DFT results

At the LAK on r2SCAN geometries level, an O atom (bonded to 2 In, 1 Ga and 1 Zn at 1.89 to 2.32 Å) in a-InGaZnO (In:Ga:Zn = 1:2:1) (defect-free, quenched sample 4) (remark: such values missed their lab check; a learned potential made the glass) shows a quadrupole coupling C_Q of ¹⁷O of -3.70 MHz.

According to HSE06 on r2SCAN geometries, an O atom (bonded to 1 In and 2 Ga; 2.93 Å from the defect) at an O vacancy holding two H (charge 0; as two H on metals; the missing O was bonded to 2 In and 1 Zn; nearest metals In at 2.0 Å, Zn at 2.1 Å, In at 2.1 Å, Zn at 3.6 Å and Zn at 3.6 Å) in amorphous InGaZnO4 with a low mass density of 5.53 g cm⁻³ (remark: such values missed their lab check; a learned potential made the glass) has a quadrupole coupling C_Q of ¹⁷O of 5.85 MHz.

At the LAK on r2SCAN geometries level, an O atom (of a hydroxyl; neighbours Ga at 1.90 Å (which has 4 O), Ga at 1.96 Å (4 O); H at 0.991 Å; 0.99 Å from the defect) at interstitial H (charge -1; as a hydroxyl; nearest metals Ga at 2.4 Å, Ga at 2.5 Å, Ga at 2.5 Å, Ga at 2.7 Å and In at 3.3 Å) in a-InGaZnO (In:Ga:Zn = 1:3:2) (remark: such values missed their lab check; a learned potential made the glass; it may ionize in a larger cell; metals trap two of the electrons, and in HSE06 such forms are almost never as stable as charge +1) shows a quadrupole coupling C_Q of ¹⁷O of 6.36 MHz and a field-gradient asymmetry η of 0.51.

According to HSE06 on r2SCAN geometries, an O atom (bonded to 1 In and 2 Ga; 2.98 Å from the defect) at an O vacancy (charge +2; the missing O was bonded to 1 In and 2 Ga; nearest metals Ga at 2.1 Å, In at 2.3 Å, Ga at 2.8 Å, In at 3.4 Å and Ga at 3.4 Å) in amorphous In-Ga mixed oxide with a molar In-to-Ga ratio of 3:1 (remark: such values missed their lab check; a learned potential made the glass; includes a lasting rearrangement of the glass) has a quadrupole coupling C_Q of ¹⁷O of 3.55 MHz.

According to r2SCAN meta-GGA, an O atom (bonded to 2 In and 2 Zn; to 2 In and 1 Zn without the defect; 2.96 Å from the defect) at an O vacancy (charge +2; the missing O was bonded to 1 In and 3 Zn; nearest metals Zn at 2.0 Å, Zn at 2.0 Å, Zn at 2.3 Å, In at 2.7 Å and In at 3.3 Å) in amorphous In-Zn mixed oxide with a molar In-to-Zn ratio of 2:1 (remark: such values missed their lab check; a learned potential made the glass) has a quadrupole coupling C_Q of ¹⁷O of 2.55 MHz and a field-gradient asymmetry η of 0.78.

At the r2SCAN meta-GGA level, an O atom (bonded to 3 In and 1 Zn; 2.58 Å from the defect) at interstitial H (charge +1; as a hydroxyl; nearest metals In at 2.6 Å, In at 2.6 Å, In at 2.7 Å, In at 3.1 Å and In at 3.3 Å) in amorphous In-Ga-Zn oxide (In:Ga:Zn = 3:1:2) (remark: such values missed their lab check; a learned potential made the glass; the sign means little, as η is near 1) shows a quadrupole coupling C_Q of ¹⁷O of -1.27 MHz and a field-gradient asymmetry η of 0.94.

According to LAK on r2SCAN geometries, an O atom (bonded to 2 Ga and 1 Zn at 1.81 to 1.88 Å) in a-InGaZnO (In:Ga:Zn = 1:4:1) (defect-free, quenched sample 1) (remark: such values missed their lab check; a learned potential made the glass) has a quadrupole coupling C_Q of ¹⁷O of 4.44 MHz.

At the HSE06 on r2SCAN geometries level, an O atom (bonded to 1 In and 2 Ga; 2.55 Å from the defect) at an O vacancy holding two H (charge +2; as one H on metal and a hydroxyl; the missing O was bonded to 1 In and 3 Ga; nearest metals Ga at 1.9 Å, Ga at 2.2 Å, Ga at 2.3 Å, In at 2.5 Å and Ga at 3.6 Å) in amorphous In-Ga mixed oxide with a molar In-to-Ga ratio of 1:5 (remark: such values missed their lab check; a learned potential made the glass) shows a quadrupole coupling C_Q of ¹⁷O of 5.54 MHz.

According to HSE06 on r2SCAN geometries, an O atom (neighbours In at 2.06 Å (which has 5 O), In at 2.12 Å (5 O), In at 2.14 Å (5 O); 2.24 Å from the defect) at an O vacancy (charge +2; the missing O was bonded to 4 In; nearest metals In at 2.3 Å, In at 2.3 Å, In at 2.5 Å, In at 2.6 Å and Ga at 3.7 Å) in a-InGaZnO (In:Ga:Zn = 4:1:1) (remark: such values missed their lab check; a learned potential made the glass) has a quadrupole coupling C_Q of ¹⁷O of 5.90 MHz and a field-gradient asymmetry η of 0.05.

According to r2SCAN with semicore states, an O atom (bonded to 3 In at 2.03 to 2.07 Å) (the higher in coupling of 2 such) in amorphous In2O3 (defect-free, quenched sample 2) (remark: such values missed their lab check; a learned potential made the glass) has a quadrupole coupling C_Q of ¹⁷O of 6.14 MHz.

At the HSE06 on r2SCAN geometries level, an O atom (bonded to 3 In and 1 Zn; 3.90 Å from the defect) at interstitial H (charge -1; as H on metal; nearest metals In at 1.8 Å, In at 2.0 Å, In at 2.9 Å, In at 2.9 Å and In at 3.0 Å) in amorphous In-Zn oxide (In:Zn = 1:1) (remark: such values missed their lab check; a learned potential made the glass; usually not the lowest form at this charge) shows a quadrupole coupling C_Q of ¹⁷O of 2.93 MHz.

At the LAK on r2SCAN geometries level, an O atom (bonded to 4 In; 3.62 Å from the defect) at interstitial H (charge -1; as H on metal; nearest metals Zn at 1.8 Å, In at 1.8 Å, Zn at 3.0 Å, Ga at 3.0 Å and In at 3.0 Å) in a-InGaZnO (In:Ga:Zn = 2:1:2) (remark: such values missed their lab check; a learned potential made the glass; usually not the lowest form at this charge; includes a lasting rearrangement of the glass) shows a quadrupole coupling C_Q of ¹⁷O of -2.80 MHz.